DFT results

triclinic Tl2SiSe3 (P-1) was studied in r²SCAN's bands fitted to HSE06's (with spin-orbit coupling), where its E_CBM − E_VBM of the bands used (HSE06+SOC) equals 1.96 eV.

Within r²SCAN's bands fitted to HSE06's (with spin-orbit coupling), chalcopyrite lithium indium telluride is found to have an E_CBM − E_VBM of the bands used (HSE06+SOC) of 2.04 eV.

Within r²SCAN's bands fitted to HSE06's (with spin-orbit coupling), orthorhombic RaTa8O14 (Pbam) is found to have an E_CBM − E_VBM of the bands used (HSE06+SOC) of 0.98 eV.

Ag2MgSiS4 (I-42m) was studied in r²SCAN's bands fitted to HSE06's (with spin-orbit coupling), where its E_CBM − E_VBM of the bands used (HSE06+SOC) equals 2.63 eV.

Within r²SCAN's bands fitted to HSE06's (with spin-orbit coupling), monoclinic CuAlTeSe (Cc) is found to have an E_CBM − E_VBM of the bands used (HSE06+SOC) of 2.10 eV.

tetragonal CdBe4Te5 (I-4m2) was studied in r²SCAN's bands fitted to HSE06's (with spin-orbit coupling), where its E_CBM − E_VBM of the bands used (HSE06+SOC) equals 2.21 eV.

tetragonal SrTe2 (I4/mcm) was studied in r²SCAN's bands fitted to HSE06's (with spin-orbit coupling), where its E_CBM − E_VBM of the bands used (HSE06+SOC) equals 0.84 eV.

Within r²SCAN's bands fitted to HSE06's (with spin-orbit coupling), pyrite-type MgSe2 (temperature: 600, bands: hse06, carriers: holes, doping: 19) is found to have an E_CBM − E_VBM of the bands used (HSE06+SOC) of 2.62 eV.

Within r²SCAN's bands fitted to HSE06's (with spin-orbit coupling), monoclinic CuCd2AlSe2S2 (Cm) is found to have an E_CBM − E_VBM of the bands used (HSE06+SOC) of 1.53 eV.

Within r²SCAN's bands fitted to HSE06's (with spin-orbit coupling), orthorhombic MgBe2Se3 (Cmc2_1) (temperature: 900, bands: hse06, carriers: electrons, doping: 19) is found to have an E_CBM − E_VBM of the bands used (HSE06+SOC) of 4.23 eV.

tetragonal BeZnGe2As4 (I-4) was studied in r²SCAN's bands fitted to HSE06's (with spin-orbit coupling), where its E_CBM − E_VBM of the bands used (HSE06+SOC) equals 1.19 eV.

antiperovskite Mg3SbN was studied in r²SCAN's bands fitted to HSE06's (with spin-orbit coupling), where its E_CBM − E_VBM of the bands used (HSE06+SOC) equals 1.27 eV.

Within r²SCAN's bands fitted to HSE06's (with spin-orbit coupling), TiGe2O6 (C2/c) is found to have an E_CBM − E_VBM of the bands used (HSE06+SOC) of 5.10 eV.

Within r²SCAN's bands fitted to HSE06's (with spin-orbit coupling), rhombohedral cadmium metastannate is found to have an E_CBM − E_VBM of the bands used (HSE06+SOC) of 2.79 eV.

orthorhombic LiCaAs (Pnma) was studied in r²SCAN's bands fitted to HSE06's (with spin-orbit coupling), where its E_CBM − E_VBM of the bands used (HSE06+SOC) equals 1.75 eV.

monoclinic Sr3GeBr2 (C2/m) (temperature: 600, bands: hse06, carriers: holes, doping: 19) was studied in r²SCAN's bands fitted to HSE06's (with spin-orbit coupling), where its E_CBM − E_VBM of the bands used (HSE06+SOC) equals 0.64 eV.

Within r²SCAN's bands fitted to HSE06's (with spin-orbit coupling), hexagonal La3AgSnS7 (P6_3) is found to have an E_CBM − E_VBM of the bands used (HSE06+SOC) of 2.92 eV.

Within r²SCAN's bands fitted to HSE06's (with spin-orbit coupling), CuNiSbS3 (P212121) is found to have an E_CBM − E_VBM of the bands used (HSE06+SOC) of 1.31 eV.

Rb5AuI4 (I4/mmm) (temperature: 300, bands: hse06, carriers: holes, doping: 19) was studied in r²SCAN's bands fitted to HSE06's (with spin-orbit coupling), where its E_CBM − E_VBM of the bands used (HSE06+SOC) equals 3.47 eV.

Within r²SCAN's bands fitted to HSE06's (with spin-orbit coupling), orthorhombic InSbS3 (Pnma) is found to have an E_CBM − E_VBM of the bands used (HSE06+SOC) of 2.00 eV.

wurtz-stannite Cu2HgSiS4 was studied in r²SCAN's bands fitted to HSE06's (with spin-orbit coupling), where its E_CBM − E_VBM of the bands used (HSE06+SOC) equals 1.68 eV.

Within r²SCAN's bands fitted to HSE06's (with spin-orbit coupling), yttrium hafnate pyrochlore is found to have an E_CBM − E_VBM of the bands used (HSE06+SOC) of 4.72 eV.

Within r²SCAN's bands fitted to HSE06's (with spin-orbit coupling), Ta2Ni3Se8 (Pbam) is found to have an E_CBM − E_VBM of the bands used (HSE06+SOC) of 0.85 eV.

Within r²SCAN's bands fitted to HSE06's (with spin-orbit coupling), Ba2SiTe4 (P21/m) is found to have an E_CBM − E_VBM of the bands used (HSE06+SOC) of 1.60 eV.